Relaxed structures from a DFT study of these cases:
- tetrakis(ethylmethylamido)hafnium adsorbed on 4H-SiC(0001), with one OH on each top Si atom
- the reaction O-H* + Hf(NEtMe)4 → O-Hf(NEtMe)3* + HNEtMe (Hf(NEtMe)4 = tetrakis(ethylmethylamido)hafnium) on 4H-SiC(0001), with one OH on each top Si atom

They can include metastable forms and reference structures, such as a clean host or a free molecule. Learned potentials proposed many of the starting structures, and made any amorphous part.

A slab (C97H67HfN3O22Si88), relaxed in r2SCAN+rVV10 with the first 66 atoms held:
278
Lattice="14.0911 0 0 -4.026 12.7843 0 0 0 35" pbc="T T F"
H 0 0 6
H 3.02 0.581 6
H 6.039 1.162 6
H 9.059 1.743 6
H 12.078 2.324 6
H 1.007 2.905 6
H 4.026 3.486 6
H 7.046 4.067 6
H 10.065 4.649 6
H -1.006 5.23 6
H 2.013 5.811 6
H 5.033 6.392 6
H 8.052 6.973 6
H 11.072 7.554 6
H 0 8.135 6
H 3.02 8.716 6
H 6.039 9.297 6
H 9.059 9.879 6
H -2.013 10.46 6
H 1.007 11.041 6
H 4.026 11.622 6
H 7.046 12.203 6
C 0 0 7.098
C 3.019 0.581 7.098
C 6.039 1.162 7.098
C 9.059 1.743 7.098
C 12.078 2.324 7.098
C 1.006 2.906 7.098
C 4.026 3.487 7.098
C 7.045 4.068 7.098
C 10.065 4.649 7.098
C -1.006 5.23 7.098
C 2.013 5.811 7.098
C 5.032 6.392 7.098
C 8.052 6.973 7.098
C 11.072 7.554 7.098
C 0 8.136 7.098
C 3.02 8.717 7.098
C 6.039 9.298 7.098
C 9.059 9.879 7.098
C -2.013 10.46 7.098
C 1.007 11.041 7.098
C 4.026 11.622 7.098
C 7.045 12.203 7.098
Si 9.394 0 7.729
Si 12.414 0.581 7.729
Si 1.342 1.162 7.729
Si 4.362 1.743 7.729
Si 7.381 2.324 7.729
Si 10.4 2.906 7.729
Si -0.671 3.487 7.729
Si 2.349 4.068 7.729
Si 5.368 4.649 7.729
Si 8.388 5.23 7.729
Si 11.407 5.811 7.729
Si 0.335 6.392 7.729
Si 3.355 6.973 7.729
Si 6.375 7.554 7.729
Si 9.394 8.136 7.729
Si -1.678 8.717 7.729
Si 1.342 9.298 7.729
Si 4.362 9.879 7.729
Si 7.381 10.46 7.729
Si 10.4 11.041 7.729
Si -0.671 11.622 7.729
Si 2.349 12.203 7.729
C 12.413 0.582 9.617
C 1.343 1.161 9.617
C 4.362 1.744 9.617
C 7.382 2.323 9.617
C 10.4 2.906 9.617
C -0.671 3.485 9.617
C 2.348 4.068 9.617
C 5.368 4.648 9.615
C 8.387 5.23 9.615
C 11.408 5.811 9.615
C 0.335 6.393 9.616
C 3.355 6.974 9.616
C 6.374 7.555 9.616
C 9.395 8.135 9.616
C -1.678 8.718 9.616
C 1.342 9.298 9.616
C 4.361 9.88 9.617
C 7.382 10.46 9.616
C 10.4 11.042 9.616
C -0.67 11.622 9.617
C 2.348 12.204 9.617
C 5.368 12.783 9.617
Si -0.001 0.001 10.246
Si 3.021 0.579 10.246
Si 6.039 1.162 10.247
Si 9.059 1.741 10.247
Si 12.076 2.325 10.246
Si 1.007 2.904 10.245
Si 4.025 3.487 10.245
Si 7.045 4.066 10.243
Si 10.064 4.65 10.243
Si -1.006 5.229 10.244
Si 2.012 5.812 10.244
Si 5.033 6.391 10.243
Si 8.051 6.974 10.243
Si 11.072 7.553 10.244
Si -0.001 8.136 10.244
Si 3.019 8.717 10.246
Si 6.038 9.299 10.245
Si 9.059 9.878 10.245
Si -2.014 10.461 10.245
Si 1.008 11.04 10.247
Si 4.025 11.622 10.248
Si 7.046 12.202 10.247
C -0.002 0.002 12.131
C 3.024 0.578 12.131
C 6.039 1.163 12.132
C 9.061 1.739 12.131
C 12.076 2.326 12.13
C 1.009 2.902 12.128
C 4.025 3.489 12.128
C 7.047 4.064 12.125
C 10.064 4.652 12.124
C -1.003 5.226 12.127
C 2.011 5.814 12.128
C 5.035 6.388 12.125
C 8.05 6.975 12.125
C 11.075 7.551 12.127
C -0.002 8.138 12.126
C 3.021 8.716 12.129
C 6.037 9.3 12.127
C 9.062 9.876 12.128
C -2.016 10.463 12.128
C 1.01 11.039 12.13
C 4.024 11.623 12.132
C 7.049 12.2 12.13
Si 7.715 0.58 12.772
Si 10.74 1.157 12.769
Si -0.339 1.747 12.764
Si 2.688 2.32 12.762
Si 5.701 2.908 12.763
Si 8.726 3.484 12.757
Si 11.739 4.071 12.761
Si 0.675 4.644 12.761
Si 3.687 5.234 12.762
Si 6.714 5.806 12.759
Si 9.726 6.396 12.76
Si -1.338 6.968 12.761
Si 1.674 7.559 12.762
Si 4.699 8.13 12.758
Si 7.714 8.72 12.76
Si 10.74 9.293 12.762
Si -0.339 9.882 12.761
Si 2.687 10.457 12.775
Si 5.701 11.044 12.768
Si 8.726 11.617 12.767
Si -2.351 12.207 12.765
Si 0.677 12.779 12.769
C 8.727 3.478 14.641
C 4.701 8.118 14.643
C 7.706 8.721 14.65
C -0.351 9.885 14.647
C 7.708 0.581 14.664
C 10.741 1.147 14.664
C -0.349 1.751 14.655
C 2.69 2.311 14.653
C 5.691 2.91 14.657
C 11.728 4.076 14.653
C 0.677 4.634 14.653
C 3.677 5.237 14.655
C 6.716 5.797 14.65
C 9.716 6.4 14.653
C -1.336 6.957 14.652
C 1.663 7.563 14.654
C 10.742 9.281 14.654
C 2.688 10.449 14.669
C 5.696 11.045 14.656
C 8.729 11.607 14.661
C -2.36 12.211 14.66
C 0.68 12.771 14.665
Si 6.022 9.3 15.249
Si 14.071 0.006 15.266
Si 3.023 0.564 15.263
Si 6.03 1.163 15.265
Si 9.056 1.73 15.262
Si 12.058 2.332 15.267
Si 1.009 2.885 15.261
Si 4.007 3.492 15.261
Si 7.049 4.048 15.258
Si 10.042 4.654 15.256
Si -1.004 5.209 15.26
Si 1.991 5.818 15.261
Si 5.036 6.373 15.257
Si 8.032 6.978 15.259
Si 11.076 7.532 15.261
Si -0.022 8.143 15.259
Si 3.024 8.698 15.262
Si 9.061 9.855 15.264
Si -2.032 10.463 15.261
Si 1.005 11.018 15.275
Si 4.022 11.622 15.307
Si 7.046 12.181 15.277
O 13.945 -0.001 16.917
O 2.99 0.471 16.917
O 5.929 1.166 16.923
O 9.006 1.705 16.902
O 11.957 2.347 16.917
O 0.982 2.769 16.912
O 3.881 3.479 16.913
O 7.012 3.937 16.91
O 9.916 4.639 16.908
O -1.026 5.091 16.911
O 1.865 5.813 16.912
O 5.018 6.256 16.91
O 7.911 6.968 16.911
O 11.054 7.407 16.911
O -0.142 8.146 16.911
O 3.035 8.554 16.916
O 5.895 9.224 16.891
O 9.039 9.729 16.915
O -2.17 10.449 16.912
O 0.863 10.864 16.905
O 4.019 11.612 16.918
O 7.043 12.069 16.93
H 0.202 0.809 17.321
H 3.814 0.787 17.319
H 6.32 1.973 17.297
H 9.78 2.115 17.315
H 1.829 3.013 17.317
H 12.338 3.152 17.303
H 7.86 4.171 17.317
H 4.252 4.277 17.32
H -0.175 5.33 17.312
H 10.283 5.439 17.317
H 5.879 6.476 17.301
H 2.216 6.626 17.309
H -2.186 7.646 17.312
H 8.262 7.778 17.312
H 3.938 8.662 17.262
H 0.167 8.987 17.288
H 9.893 9.961 17.314
H -1.783 11.238 17.322
H 7.921 12.254 17.303
H 6.121 10.026 17.386
H 1.506 11.233 17.55
H 10.555 1.011 18.772
Hf 4.031 11.84 18.886
H 5.492 8.329 19.112
H 1.938 9.415 19.21
H 0.249 12.542 19.223
H 5.697 0.781 19.448
H 0.402 10.224 19.423
N 2.071 11.49 19.414
H 9.842 2.464 19.5
H 3.839 8.807 19.47
H 7.298 9.935 19.503
N 5.226 10.357 19.61
C 10.038 1.39 19.654
H 6.892 11.641 19.719
C 1.211 12.621 19.749
C 4.878 8.952 19.781
C 1.447 10.216 19.771
N 8.819 0.648 19.894
C 6.603 10.629 20.002
H 10.741 1.308 20.492
H 0.996 12.684 20.823
H 6.759 10.536 21.084
H 7.195 0.54 21.206
C 8.192 0.991 21.167
H 8.034 2.08 21.224
C 5.039 8.433 21.209
H 4.61 7.433 21.294
C 1.48 9.904 21.261
H 6.09 8.364 21.493
H 1.034 8.927 21.46
H 2.509 9.893 21.624
H 0.925 10.645 21.839
H 4.538 9.086 21.925
C 8.965 0.517 22.398
H 5.068 12.217 22.364
H 9.952 0.975 22.464
H 8.422 0.772 23.31

A slab (C97H67HfN3O22Si88), relaxed in r2SCAN+rVV10 with the first 66 atoms held:
278
Lattice="14.0911 0 0 -4.026 12.7843 0 0 0 35" pbc="T T F"
H 0 0 6
H 3.02 0.581 6
H 6.039 1.162 6
H 9.059 1.743 6
H 12.078 2.324 6
H 1.007 2.905 6
H 4.026 3.486 6
H 7.046 4.068 6
H 10.065 4.649 6
H -1.006 5.23 6
H 2.013 5.811 6
H 5.033 6.392 6
H 8.052 6.973 6
H 11.072 7.554 6
H 0 8.135 6
H 3.02 8.716 6
H 6.039 9.297 6
H 9.059 9.878 6
H -2.013 10.46 6
H 1.007 11.041 6
H 4.026 11.622 6
H 7.046 12.203 6
C 0 0 7.098
C 3.02 0.581 7.098
C 6.039 1.162 7.098
C 9.058 1.743 7.098
C 12.078 2.324 7.098
C 1.006 2.906 7.098
C 4.026 3.487 7.098
C 7.046 4.068 7.098
C 10.065 4.649 7.098
C -1.006 5.23 7.098
C 2.013 5.811 7.098
C 5.032 6.392 7.098
C 8.052 6.973 7.098
C 11.072 7.554 7.098
C 0 8.136 7.098
C 3.02 8.717 7.098
C 6.039 9.298 7.098
C 9.058 9.879 7.098
C -2.013 10.46 7.098
C 1.006 11.041 7.098
C 4.026 11.622 7.098
C 7.046 12.203 7.098
Si 9.394 0 7.729
Si 12.414 0.581 7.729
Si 1.342 1.162 7.729
Si 4.362 1.743 7.729
Si 7.381 2.324 7.729
Si 10.4 2.906 7.729
Si -0.671 3.487 7.729
Si 2.348 4.068 7.729
Si 5.368 4.649 7.729
Si 8.388 5.23 7.729
Si 11.407 5.811 7.729
Si 0.336 6.392 7.729
Si 3.355 6.973 7.729
Si 6.374 7.554 7.729
Si 9.394 8.136 7.729
Si -1.678 8.717 7.729
Si 1.342 9.298 7.729
Si 4.362 9.879 7.729
Si 7.381 10.46 7.729
Si 10.4 11.041 7.729
Si -0.671 11.622 7.729
Si 2.348 12.203 7.729
C 9.394 -0.001 9.618
C 12.413 0.581 9.617
C 1.342 1.161 9.617
C 4.362 1.744 9.618
C 7.381 2.324 9.617
C 10.399 2.906 9.616
C -0.67 3.486 9.615
C 2.349 4.069 9.616
C 5.369 4.648 9.617
C 8.386 5.231 9.617
C 11.407 5.81 9.616
C 0.336 6.393 9.615
C 3.356 6.974 9.618
C 6.373 7.555 9.617
C 9.394 8.135 9.617
C -1.679 8.717 9.616
C 1.343 9.298 9.616
C 4.361 9.88 9.618
C 7.381 10.459 9.617
C 10.399 11.041 9.617
C -0.669 11.621 9.617
C 2.349 12.204 9.619
Si 14.089 -0.001 10.244
Si 3.02 0.579 10.245
Si 6.039 1.163 10.248
Si 9.057 1.742 10.245
Si 12.077 2.325 10.241
Si 1.008 2.905 10.243
Si 4.026 3.487 10.246
Si 7.046 4.067 10.247
Si 10.062 4.65 10.244
Si -1.005 5.229 10.242
Si 2.013 5.813 10.245
Si 5.033 6.391 10.247
Si 8.049 6.975 10.247
Si 11.072 7.553 10.243
Si -0.001 8.136 10.243
Si 3.02 8.718 10.249
Si 6.038 9.298 10.248
Si 9.057 9.877 10.247
Si -2.014 10.461 10.244
Si 1.009 11.04 10.248
Si 7.045 12.2 10.246
Si 4.026 11.622 10.252
C 14.088 0.001 12.129
C 3.022 0.578 12.128
C 6.039 1.164 12.132
C 9.059 1.739 12.128
C 12.077 2.328 12.123
C 1.01 2.903 12.125
C 4.025 3.489 12.129
C 7.049 4.064 12.132
C 10.061 4.651 12.127
C -1.002 5.228 12.123
C 2.012 5.815 12.127
C 5.036 6.388 12.129
C 8.049 6.976 12.13
C 11.074 7.55 12.125
C -0.002 8.137 12.124
C 3.021 8.718 12.132
C 6.037 9.299 12.129
C 9.059 9.875 12.131
C -2.016 10.463 12.126
C 1.012 11.038 12.132
C 4.027 11.624 12.139
C 7.048 12.198 12.129
Si 7.715 0.581 12.774
Si 10.739 1.158 12.752
Si -0.338 1.747 12.756
Si 2.688 2.321 12.761
Si 5.701 2.909 12.767
Si 8.727 3.48 12.765
Si 11.739 4.075 12.753
Si 0.676 4.645 12.759
Si 3.687 5.234 12.763
Si 6.714 5.806 12.767
Si 9.724 6.397 12.761
Si -1.338 6.969 12.759
Si 1.675 7.561 12.764
Si 4.699 8.131 12.766
Si 7.708 8.719 12.772
Si 10.74 9.292 12.759
Si -0.34 9.881 12.757
Si 2.692 10.459 12.783
Si 5.703 11.037 12.776
Si 8.725 11.616 12.764
Si -2.352 12.207 12.763
Si 0.674 12.78 12.762
C 10.741 1.151 14.64
C -0.348 1.751 14.645
C 11.729 4.08 14.641
C -1.336 6.957 14.65
C 4.699 8.12 14.647
C 10.744 9.28 14.647
C -0.353 9.882 14.643
C 7.705 0.586 14.669
C 2.689 2.311 14.652
C 5.69 2.912 14.661
C 8.731 3.467 14.663
C 0.677 4.634 14.65
C 3.675 5.236 14.655
C 6.717 5.794 14.661
C 9.716 6.4 14.651
C 1.662 7.564 14.654
C 7.7 8.721 14.664
C 2.694 10.456 14.684
C 5.703 11.039 14.668
C 8.726 11.607 14.663
C -2.365 12.211 14.659
C 0.673 12.772 14.652
Si 12.061 2.338 15.238
Si 7.045 12.189 15.242
Si 14.068 0.008 15.262
Si 3.02 0.563 15.263
Si 6.019 1.164 15.263
Si 9.062 1.715 15.256
Si 1.009 2.886 15.258
Si 4.004 3.493 15.265
Si 7.047 4.045 15.271
Si 10.047 4.658 15.255
Si -1.003 5.209 15.255
Si 1.991 5.819 15.262
Si 5.031 6.375 15.263
Si 8.033 6.978 15.27
Si 11.076 7.531 15.259
Si -0.021 8.141 15.258
Si 3.024 8.697 15.272
Si 6.015 9.293 15.31
Si 9.063 9.849 15.259
Si -2.034 10.462 15.258
Si 0.999 11.02 15.253
Si 4.034 11.63 15.33
O 13.908 0.013 16.913
O 2.976 0.46 16.914
O 5.868 1.128 16.91
O 9.124 1.601 16.937
O 11.941 2.35 16.885
O 0.969 2.762 16.908
O 3.872 3.478 16.914
O 7.029 3.907 16.92
O 9.924 4.643 16.905
O -1.035 5.08 16.906
O 1.857 5.807 16.91
O 4.991 6.234 16.911
O 7.93 6.955 16.92
O 11.056 7.406 16.908
O -0.151 8.133 16.907
O 3.009 8.554 16.921
O 5.869 9.163 16.921
O 9.073 9.726 16.903
O -2.172 10.445 16.907
O 0.862 10.894 16.892
O 4.124 11.699 16.933
O 7.049 12.211 16.926
H 0.197 0.806 17.324
H 3.793 0.774 17.33
H 9.913 2.062 17.285
H 1.809 3.014 17.323
H 12.333 3.147 17.279
H 7.844 4.233 17.333
H 4.247 4.272 17.326
H -0.191 5.328 17.316
H 10.295 5.439 17.319
H 2.225 6.607 17.318
H 5.798 6.567 17.333
H -2.187 7.648 17.311
H 8.269 7.769 17.325
H 3.894 8.716 17.29
H 0.204 8.938 17.315
H 9.936 9.948 17.29
H -1.764 11.218 17.327
H 7.919 12.512 17.257
H 6.289 1.874 17.362
H 1.515 11.384 17.409
H 5.96 9.868 17.678
Hf 5.223 12.467 18.499
H 2.6 11.119 18.694
H 8.049 10.752 18.771
H 10.63 3.165 18.967
H 1.582 12.533 19.04
N 5.98 10.587 19.118
H 12.474 1.646 19.303
H 9.008 2.649 19.401
H 7.542 9.205 19.417
H 8.134 12.701 19.45
N 10.425 1.118 19.452
H 4.056 9.842 19.462
C 7.363 10.289 19.476
C 2.358 11.865 19.455
H 5.335 8.642 19.567
C 10.065 2.516 19.658
N 3.573 12.629 19.71
C 11.823 0.898 19.783
C 5.072 9.681 19.831
H 0.941 10.488 20.301
H 7.624 10.614 20.489
C 1.754 11.13 20.65
H 6.55 1.411 20.676
C 7.414 0.745 20.833
H 12.013 0.94 20.863
H 8.298 1.356 20.977
C 10.305 3.044 21.073
H 2.493 10.504 21.149
H 9.883 4.046 21.173
H 11.37 3.112 21.296
C 5.095 9.83 21.347
H 1.336 11.817 21.386
H 4.871 10.862 21.626
H 7.236 0.206 21.772
H 9.848 2.4 21.827
H 4.354 9.174 21.808
H 6.068 9.563 21.759

A slab (C100H76HfN4O22Si88), relaxed in r2SCAN+rVV10 with the first 66 atoms held:
291
Lattice="14.0911 0 0 -4.026 12.7843 0 0 0 35" pbc="T T F"
H 0 0 6
H 3.02 0.581 6
H 6.039 1.162 6
H 9.059 1.743 6
H 12.078 2.324 6
H 1.007 2.905 6
H 4.026 3.486 6
H 7.046 4.067 6
H 10.065 4.649 6
H -1.006 5.23 6
H 2.013 5.811 6
H 5.033 6.392 6
H 8.052 6.973 6
H 11.072 7.554 6
H 0 8.135 6
H 3.02 8.716 6
H 6.039 9.297 6
H 9.059 9.879 6
H -2.013 10.46 6
H 1.007 11.041 6
H 4.026 11.622 6
H 7.046 12.203 6
C 0 0 7.098
C 3.019 0.581 7.098
C 6.039 1.162 7.098
C 9.059 1.743 7.098
C 12.078 2.324 7.098
C 1.006 2.906 7.098
C 4.026 3.487 7.098
C 7.045 4.068 7.098
C 10.065 4.649 7.098
C -1.006 5.23 7.098
C 2.013 5.811 7.098
C 5.032 6.392 7.098
C 8.052 6.973 7.098
C 11.072 7.554 7.098
C 0 8.136 7.098
C 3.02 8.717 7.098
C 6.039 9.298 7.098
C 9.059 9.879 7.098
C -2.013 10.46 7.098
C 1.007 11.041 7.098
C 4.026 11.622 7.098
C 7.045 12.203 7.098
Si 9.394 0 7.729
Si 12.414 0.581 7.729
Si 1.342 1.162 7.729
Si 4.362 1.743 7.729
Si 7.381 2.324 7.729
Si 10.4 2.906 7.729
Si -0.671 3.487 7.729
Si 2.349 4.068 7.729
Si 5.368 4.649 7.729
Si 8.388 5.23 7.729
Si 11.407 5.811 7.729
Si 0.335 6.392 7.729
Si 3.355 6.973 7.729
Si 6.375 7.554 7.729
Si 9.394 8.136 7.729
Si -1.678 8.717 7.729
Si 1.342 9.298 7.729
Si 4.362 9.879 7.729
Si 7.381 10.46 7.729
Si 10.4 11.041 7.729
Si -0.671 11.622 7.729
Si 2.349 12.203 7.729
C 9.395 -0.001 9.617
C 12.413 0.582 9.617
C 1.342 1.161 9.617
C 4.361 1.744 9.616
C 7.382 2.324 9.616
C 10.4 2.906 9.617
C -0.67 3.486 9.617
C 2.347 4.068 9.616
C 5.369 4.648 9.616
C 8.387 5.231 9.616
C 11.408 5.81 9.617
C 0.335 6.393 9.616
C 3.356 6.972 9.616
C 6.374 7.555 9.616
C 9.395 8.135 9.617
C -1.678 8.718 9.617
C 1.342 9.297 9.616
C 4.361 9.88 9.616
C 7.382 10.459 9.617
C 10.4 11.042 9.617
C -0.671 11.621 9.616
C 2.348 12.204 9.616
Si -0.001 0.001 10.246
Si 3.02 0.58 10.245
Si 6.038 1.163 10.245
Si 9.059 1.742 10.245
Si 12.077 2.325 10.246
Si 1.007 2.904 10.246
Si 4.024 3.487 10.244
Si 7.046 4.067 10.244
Si 10.064 4.65 10.245
Si -1.006 5.229 10.245
Si 2.011 5.812 10.245
Si 5.033 6.39 10.244
Si 8.051 6.974 10.245
Si 11.072 7.553 10.245
Si -0.001 8.137 10.245
Si 3.02 8.715 10.244
Si 6.038 9.299 10.245
Si 9.059 9.878 10.246
Si -2.014 10.461 10.246
Si 1.007 11.04 10.245
Si 4.025 11.623 10.245
Si 7.046 12.202 10.246
C 14.089 0.003 12.13
C 3.023 0.577 12.128
C 6.037 1.165 12.128
C 9.062 1.74 12.129
C 12.076 2.327 12.129
C 1.01 2.902 12.129
C 4.023 3.489 12.126
C 7.049 4.065 12.127
C 10.063 4.652 12.128
C -1.003 5.226 12.128
C 2.01 5.814 12.127
C 5.036 6.388 12.126
C 8.05 6.976 12.129
C 11.075 7.551 12.128
C -0.002 8.138 12.129
C 3.023 8.712 12.126
C 6.037 9.3 12.128
C 9.062 9.876 12.13
C -2.015 10.463 12.129
C 1.01 11.037 12.127
C 4.024 11.625 12.128
C 7.049 12.2 12.129
Si 7.713 0.585 12.764
Si 10.74 1.157 12.764
Si -0.339 1.747 12.765
Si 2.688 2.318 12.764
Si 5.7 2.91 12.76
Si 8.727 3.482 12.763
Si 11.739 4.072 12.764
Si 0.675 4.644 12.764
Si 3.686 5.233 12.761
Si 6.714 5.806 12.763
Si 9.726 6.396 12.763
Si -1.338 6.968 12.763
Si 1.674 7.558 12.763
Si 4.701 8.129 12.761
Si 7.713 8.721 12.765
Si 10.74 9.293 12.765
Si -0.339 9.883 12.764
Si 2.689 10.454 12.762
Si 5.7 11.045 12.764
Si 8.727 11.617 12.766
Si -2.352 12.207 12.765
Si 0.675 12.779 12.762
C 5.689 2.915 14.65
C 3.675 5.236 14.65
C 4.704 8.117 14.649
C 7.702 0.589 14.657
C 10.743 1.146 14.655
C -0.349 1.751 14.657
C 2.691 2.306 14.656
C 8.729 3.471 14.654
C 11.728 4.076 14.656
C 0.678 4.632 14.656
C 6.716 5.795 14.656
C 9.716 6.4 14.654
C -1.336 6.957 14.654
C 1.664 7.562 14.655
C 7.702 8.725 14.657
C 10.743 9.282 14.657
C -0.348 9.887 14.656
C 2.692 10.442 14.651
C 5.69 11.05 14.657
C 8.729 11.606 14.659
C -2.362 12.21 14.657
C 0.678 12.767 14.653
Si 14.07 0.006 15.266
Si 3.025 0.557 15.266
Si 6.017 1.171 15.257
Si 9.063 1.723 15.264
Si 12.057 2.33 15.265
Si 1.011 2.883 15.265
Si 4.005 3.493 15.262
Si 7.049 4.045 15.262
Si 10.043 4.655 15.264
Si -1.003 5.208 15.265
Si 1.993 5.817 15.264
Si 5.033 6.368 15.259
Si 8.032 6.979 15.265
Si 11.075 7.531 15.264
Si -0.021 8.141 15.261
Si 3.026 8.693 15.265
Si 6.016 9.303 15.263
Si 9.062 9.856 15.267
Si -2.033 10.466 15.267
Si 1.014 11.018 15.262
Si 4.005 11.626 15.262
Si 7.049 12.181 15.269
O 2.996 0.428 16.915
O 5.885 1.184 16.906
O 9.041 1.609 16.912
O 11.932 2.322 16.915
O 0.985 2.759 16.914
O 3.882 3.486 16.911
O 7.014 3.915 16.912
O 9.917 4.644 16.913
O -1.031 5.086 16.914
O 1.871 5.808 16.914
O 4.981 6.228 16.905
O 7.916 6.968 16.913
O 11.048 7.408 16.914
O -0.158 8.125 16.909
O 2.997 8.566 16.912
O 5.863 9.261 16.903
O 9.037 9.733 16.917
O -2.156 10.458 16.917
O 1 10.904 16.912
O 3.868 11.599 16.909
O 7.02 12.066 16.918
O 9.92 12.781 16.916
H 3.841 0.661 17.331
H 0.217 0.798 17.325
H 9.888 1.856 17.316
H 6.216 2.013 17.29
H 1.829 3.006 17.323
H 12.294 3.124 17.323
H 7.857 4.156 17.327
H 4.236 4.296 17.312
H -0.189 5.337 17.325
H 10.276 5.446 17.324
H 5.794 6.513 17.349
H 2.254 6.603 17.32
H -2.196 7.647 17.322
H 8.296 7.762 17.323
H 3.837 8.812 17.335
H 0.231 8.907 17.331
H 9.883 9.976 17.325
H 1.853 11.146 17.311
H -1.8 11.264 17.323
H 7.869 12.299 17.326
H 4.219 12.389 17.348
H 6.168 10.044 17.383
H 7.176 0.703 18.915
H 6.345 7.736 18.913
H 1.467 9.613 19.146
H 1.33 7.865 19.151
H 7.544 9.652 19.35
H 8.793 0.179 19.38
H 0.637 11.726 19.363
H 5.008 0.664 19.552
H 4.728 7.47 19.591
H 6.519 11.882 19.57
C 7.787 0.363 19.758
C 5.712 7.894 19.797
C 1.342 8.75 19.809
H -0.814 8.954 19.776
N 5.617 9.309 20.109
C 0.79 12.521 20.095
C 6.946 9.879 20.249
N 3.231 11.96 20.386
H 7.855 1.199 20.473
C -0.011 8.851 20.512
C 6.915 11.382 20.456
H 6.169 7.318 20.621
H 7.918 11.771 20.64
N 2.495 8.681 20.687
H -0.137 12.652 20.66
H 2.52 6.569 20.781
Hf 3.917 10.12 20.938
C 1.946 12.193 21.037
H -0.223 7.963 21.109
H 7.479 9.4 21.089
H -0.043 9.721 21.172
H 6.301 11.654 21.323
C 2.562 7.447 21.445
H 1.677 11.292 21.617
H 6.067 0.219 21.779
H 3.502 7.387 22.002
H 1.751 7.347 22.179
H 5.601 8.51 22.792
N 4.37 10.204 22.926
H 3.551 12.079 23.298
C 5.174 9.172 23.551
C 3.916 11.217 23.864
H 6.014 9.608 24.113
H 1.947 10.403 24.243
H 4.605 8.543 24.25
H 4.773 11.579 24.456
C 2.816 10.744 24.811
H 3.153 9.917 25.438
H 2.499 11.554 25.473
